DFT results

* InAl2BS6 (P3_1, No. 144): DFT-r2SCAN shear modulus μ 27 GPa, elastic modulus (E) 67 GPa
* Mg6Ti8N7 (P-3m1, No. 164): DFT-PBEsol shear modulus μ 75.8 GPa, elastic modulus (E) 185 GPa
* YPdGe (Pmmn, No. 59): DFT-r2SCAN shear modulus μ 52 GPa, elastic modulus (E) 135 GPa
* Tb3FeCr2Te4 (P4mm, No. 99): DFT-r2SCAN shear modulus μ 19 GPa, elastic modulus (E) 53 GPa
* Re4FeAlB2 (P-6m2, No. 187): DFT-r2SCAN shear modulus μ 134 GPa, elastic modulus (E) 345 GPa
* Li2AgAsS4 (I-4, No. 82): DFT-r2SCAN shear modulus μ 14 GPa, elastic modulus (E) 38 GPa
* MgSn2Sb2 (R-3m, No. 166): r²SCAN+rVV10 shear modulus μ 27 GPa, elastic modulus (E) 69 GPa
* NaV2O4 (Pnma, No. 62): r²SCAN+U shear modulus μ 79 GPa, elastic modulus (E) 203 GPa
* Mn3(P2S6)S (P3m1): r²SCAN+rVV10 shear modulus μ 15 GPa, elastic modulus (E) 37 GPa
* FeGaAlRhO6 (Cm, No. 8): r²SCAN+U shear modulus μ 75 GPa, elastic modulus (E) 199 GPa
* Co16Ni8Au3 (P-3m1, No. 164): DFT-r2SCAN shear modulus μ 55 GPa, elastic modulus (E) 151 GPa
* Co6PdPt (Fm-3m, No. 225): DFT-r2SCAN shear modulus μ 76 GPa, elastic modulus (E) 204 GPa
* BeWN2 (P6_3mc, No. 186): DFT-r2SCAN shear modulus μ 195 GPa, elastic modulus (E) 483 GPa
* NaSc3Ti5V6N15 (C2, No. 5): DFT-PBEsol shear modulus μ 166 GPa, elastic modulus (E) 406 GPa
* chalcopyrite CdGeAs2 (I-42d): r²SCAN+rVV10 shear modulus μ 31 GPa, elastic modulus (E) 80 GPa [experiment: shear modulus 28 GPa, Young's modulus 74 GPa]
* Cr2CN (C2/m): DFT-r2SCAN shear modulus μ 167 GPa, elastic modulus (E) 415 GPa